First-principles data

Calculations on BaGaBi (space group P3m1) with DFT-LDA yield a lowest Γ-point phonon frequency excluding acoustic modes (imaginary reported as negative) of 92.74 cm⁻¹.
Calculations on TiTa2Mo3 (space group Cmm2) with EAM (force field) yield a lowest Γ-point phonon frequency excluding acoustic modes (imaginary reported as negative) of 44.68 cm⁻¹.
Calculations on monoclinic AgSbS (space group C2/m) with DFT (PBEsol) yield a lowest Γ-point phonon frequency excluding acoustic modes (imaginary reported as negative) of 24.70 cm⁻¹.
Calculations on rhombohedral ordered CdSe0.2Te0.8 (space group R3m) (ε_biax = -3% in the (0001) plane, all other strains zero) with PET-OMat-S (machine-learned potential) yield a lowest Γ-point phonon frequency excluding acoustic modes (imaginary reported as negative) of 18.26 cm⁻¹.
With DFT (r2SCAN), we obtain for monoclinic In2Na2S3Se (space group C2) a lowest Γ-point phonon frequency excluding acoustic modes (imaginary reported as negative) of 69.08 cm⁻¹.
With MACE-MPA-0 (machine-learned potential), we obtain for orthorhombic FeTi2 (space group Cmcm) a lowest Γ-point phonon frequency excluding acoustic modes (imaginary reported as negative) of 145.1 cm⁻¹.
With hybrid DFT (HSE06), we obtain for VTaNbIr (space group F-43m) (on the lattice of TiTaNbIr) a lowest Γ-point phonon frequency excluding acoustic modes (imaginary reported as negative) of 136.1 cm⁻¹.
Calculations on orthorhombic HfSc2O (space group Cmmm) with DFT (PBEsol) yield a lowest Γ-point phonon frequency excluding acoustic modes (imaginary reported as negative) of 143.8 cm⁻¹, an electron-phonon coupling constant λ of 0.531 and an electronic mean free path at T = 300 K of 2.847 nm.